Computed values

We ran GGA-PBEsol on a (11-20) slab of MnSiSb2 (P3m1) (8.1 Å thick) and found that its surface energy is 0.27 J/m². We ran GGA-PBE on ordered Si0.75Ge0.25O2 (C2) and found that its volume is 15.4 Å³ per atom.